First-principles data

At the r2SCAN+rVV10//rev-vdW-DF2 level, CCHC* → CHC* + C* on O-precovered Rh(111) (13.9 O/nm²) (slab area 1.01 × 10⁻¹⁴ cm² per cell) (remark: the same calculation in rev-vdW-DF2 missed its lab check on clean surfaces' barriers; the surface itself rearranges; the layer rearranges into a higher form than its reference, and a lower one may exist; an adsorbed state may be short-lived; the saddle has no imaginary mode on a rigid slab; the barrier may be too low, as DFT didn't follow the whole path; the slab's lower magnetic state isn't used) shows an energy barrier for the surface reaction from the adsorbed initial state of 2.46 eV.
According to rev-vdW-DF2, the dissociation step *Mo(C₂H₅)F₃ → *MoF₃ + *C₂H₅ on the (110) facet of Mo (remark: this method missed its lab check) has an energy barrier for the surface reaction from the adsorbed initial state of 0.48 eV.
According to optB88-vdW//rev-vdW-DF2, I loss from SiBr₂I* to give SiBr₂* and I* on the Si-terminated (101̄1) facet of hexagonal-phase MoSi₂ (remark: the same calculation in rev-vdW-DF2 missed its lab check; the surface itself rearranges) has an energy barrier for the surface reaction from the adsorbed initial state of 0.10 eV.
According to optB88-vdW//rev-vdW-DF2, the elementary step SiHBr₂* → SiBr₂* + H* over the silicon-terminated (021) facet of C49-phase TiSi₂ (axis convention a < c < b) (remark: the same calculation in rev-vdW-DF2 missed its lab check) has an energy barrier for the surface reaction from the adsorbed initial state of 0.43 eV.
According to optB88-vdW//rev-vdW-DF2, Al(CH₃)Cl₂* → AlCl₂* + CH₃* on Al-terminated Al₃Ti(110) (remark: the same calculation in rev-vdW-DF2 missed its lab check; the top lies below the separated reactants or products) has an energy barrier for the surface reaction from the adsorbed initial state of 0.36 eV and a saddle-point energy with respect to the gaseous reactant of -1.40 eV.
According to RPBE//rev-vdW-DF2, the reaction cyclo[CCCHCHCH]* → CHCHCHCC* on Al-terminated RuAl(100) has an energy barrier for the surface reaction from the adsorbed initial state of 1.80 eV.
According to r2SCAN+rVV10//rev-vdW-DF2, the reaction Ru(cymene)(chd)* → Ru(cyclo[CH2CHCHCHCHCH])(cymene)* + H* on Ru(0001) precovered with 5.0 H per nm² (1.59 nm² cell, chd: 1,3-cyclohexadiene, cymene: p-cymene) (remark: the same calculation in rev-vdW-DF2 missed its lab check on clean surfaces' barriers; the search may have missed a lower arrangement of the layer) has an energy barrier for the surface reaction from the adsorbed initial state of 0.94 eV and a coverage-induced shift of the transition-state energy from its clean-surface value, both relative to the gas phase of 0.18 eV.
According to optB88-vdW//rev-vdW-DF2, the reaction NbH2Cp2* → NbH2(Cp)* + (Cp)* on Si-terminated NbSi2(10-12) (remark: the same calculation in rev-vdW-DF2 missed its lab check; a much lower path may exist; the saddle is mainly another motion than the bond's breaking) has an energy barrier for the surface reaction from the adsorbed initial state of 1.93 eV.